Computed values

Compound, Space group, Functional, Remark, Enthalpy of formation [eV/atom]
ilmenite NaSbO3, R-3, DFT (r2SCAN), -, -1.86
ordered Ta0.5Nb0.5W6, Cmmm, DFT (r2SCAN), doubtful: it includes the strain energy of another functional's geometry, -0.03